Formula, Symmetry, Theory, Remark, Net magnetic moment [μB per atom]
Nb3OsN (niobium osmium nitride), Im-3, DFT-r2SCAN, -, 0.0
Pd3Cl8 (palladium chloride), R-3m, DFT-r2SCAN, -, 0.0
ordered BaHf0.25Ti0.75O3, I4mm, DFT-HSE06, -, 0.0
PbCdI4 (lead cadmium iodide), Pnma, r2SCAN+rVV10, -, 0.0
ordered KMo3Se1.5S1.5, P-3, DFT-PBEsol, -, 0.0
sodium peroxide, I41/acd, DFT-r2SCAN, -, 0.0
Lu-Pt-Cu-Al compound Lu7Pt16Cu8Al, P4/mmm, DFT-r2SCAN, -, 0.0
TlHf2S4 (thallium hafnium sulfide), P21/m, DFT-r2SCAN, -, 0.0
CsSc13Hf6S32 (cesium scandium hafnium sulfide), P2/m, r2SCAN+rVV10, -, 0.0
ScZr2Ni2, R-3, DFT-r2SCAN, -, 0.0
La2CuSiI, P63/mmc, DFT-r2SCAN, the magnetic order is undecided, 0.0
LiBe2BO4, Pnma, DFT-r2SCAN, -, 0.0